DFT results

trigonal Al₄TaN₅ (space group P3m1), (0001) slab by DFT-r2SCAN (remark: may be polar) → surface energy per unit area 2.26 J m⁻²
hexagonal Hf₂V₃Re (space group P6₃/mmc), (112̄3) slab by DFT-r2SCAN → surface energy per unit area 2.81 J m⁻²
cubic Th₈Au₉In₇ (space group F4̄3m) by DFT-r2SCAN → net magnetic moment μ 0.00 μB per atom
Ca14SnGe17O48 (space group P1) by DFT-r2SCAN → mean atomic volume 12.2 Å³ per atom
trigonal Ti₉SnS₁₆ (space group P3̄m1), (0001) slab by DFT-r2SCAN → surface energy per unit area 0.11 J m⁻²
BaSr2Fe2O6 (space group I4/mmm), interstitial O by r2SCAN+U → E_bind (single O interstitial) 0.83 eV, relaxation volume of one O interstitial -2.8 Å^3, change in the cell's net magnetic moment due to a single oxygen interstitial 0.00 μ_B, magnitude of the relaxation volume of a single O interstitial 2.8 Å^3
monoclinic Co₂Cr₃O₁₂ (space group P2₁/c) by DFT-HSE06 → calculated minimum direct band gap 3.02 eV
YZr2N (space group P-3m1) by DFT-r2SCAN → maximum on-site magnetic moment 0.10 μ_B, net magnetization 0.00 T, magnitude of the spin polarization at the Fermi level 0.00 %, E(lowest non-FM order) − E(FM) -52 meV per magnetic atom
Ir2Ga (space group P2/m), no spin by DFT-r2SCAN → mean atomic volume 14.1 Å³ per atom
orthorhombic Y₃Zr₂PbSn₂ (space group Cmcm) by DFT-r2SCAN → K0 80 GPa
orthorhombic Ca₂PaB₆C₆ (space group Pbam) by DFT-PBEsol (remark: the magnetic order is undecided) → net magnetic moment μ 0.03 μB per atom
hexagonal ZnMoN₂ (space group P6₃/mmc) by the study of doping limits (r2SCAN, against HSE06's band edges) → p-type doping limit above the VBM -0.86 eV, n-type doping limit (E_CBM − EF) 0.85 eV
monoclinic Ga₃AsS₃ (space group Pc) by DD-r2SCANH with spin-orbit coupling → calculated band gap Eg 3.06 eV
hexagonal Zr₂MoAl₃ (space group P6₃/mmc) by DFT-r2SCAN → D_calc 5.54 g/cc, energy above the convex hull of competing phases 43 meV atom⁻¹, cohesive energy 5.09 eV atom⁻¹, DOS at the Fermi level 0.42 per eV per atom
monoclinic Tl₃HgCdTa₃O₁₄ (space group C2/c) by DFT-PBEsol → D_calc 9.73 g/cc, energy above the convex hull of competing phases 5 meV atom⁻¹
Ca7Ag16CdTe16 (space group P-3m1) by HSEsol → formation energy per atom -0.75 eV atom⁻¹
B25C6N25 (space group Pm) by DFT-HSE06 → formation energy per atom -1.16 eV atom⁻¹
orthorhombic RuTeS (space group Pbca) by r2SCAN+rVV10 → mean atomic volume 18.7 Å³ per atom
Ca2AgCd3As4 (space group Pm) by DFT-r2SCAN → formation energy per atom -0.65 eV atom⁻¹
trigonal Rb₃Sc₈S₁₂ (space group P3̄m1) by r2SCAN+rVV10 → D_calc 3.22 g/cc, energy above the convex hull of competing phases 20 meV atom⁻¹, cohesive energy 5.29 eV atom⁻¹, DOS at the Fermi level 0.29 per eV per atom
Ag3NbS4 (space group P-43m), (110) surface by DFT-r2SCAN → surface energy per unit area 0.44 J m⁻²
orthorhombic LiSr₄BiTe₃ (space group Pmmn) by r2SCAN+rVV10 → formation energy per atom -1.66 eV atom⁻¹
orthorhombic BaBiO₃ (space group Pnma) by PBEsol, with faces that a learned potential relaxed and DFT didn't → formation energy of a 5 nm nanoparticle from MLIP-relaxed slabs (no DFT relaxation) -1.752 eV atom⁻¹
trigonal YIrW₃Se₁₂ (space group P312) by HSE06+D3 → calculated minimum direct band gap 1.53 eV, calculated Eg (with SOC) 1.33 eV, D_calc 4.74 g/cc, energy above the convex hull of competing phases 448 meV atom⁻¹
triclinic Na₁₅W₄O₂₀ (space group P1̄) by r2SCANh → D_calc 4.86 g/cc, energy above the convex hull of competing phases 31 meV atom⁻¹
monoclinic PbTi₃O₇ (space group C2/c) by DFT-r2SCAN → D_calc 5.84 g/cc, energy above the convex hull of competing phases 38 meV atom⁻¹, cohesive energy 6.28 eV atom⁻¹; vs lab value: PbTi3O7 (monoclinic, P21/m): density 5790 kg/m³
tetragonal Hf₅CuAu₃ (space group I4mm) by DFT-r2SCAN → formation energy per atom -0.38 eV atom⁻¹
NaLiCa2Mn2V4(PO4)6 (space group P1) by r2SCAN+U → shear elastic modulus 45 GPa, modulus of elasticity 118 GPa
half-Heusler FeTiTe by r2SCAN+rVV10 → net magnetic moment μ 0.00 μB per atom
perovskite SrBiO₃ by G0W0 with spin-orbit coupling → calculated band gap Eg 1.21 eV
orthorhombic Sc₄RuCl₆ (space group Pbam) by a learned potential, on a structure that the potential relaxed and DFT didn't → MLIP-relaxed volume (no DFT relaxation) 24.79 Å³ per atom, MLIP formation energy (MLIP-relaxed structure, no DFT relaxation) -1.866 eV atom⁻¹, machine-learned force field energy above the hull of competing phases (MLFF-optimised geometry, not optimised by DFT) 54 meV atom⁻¹
κ-Hf₉Mo₄Ge, (101̄1) slab by DFT-r2SCAN → workfunction 3.84 eV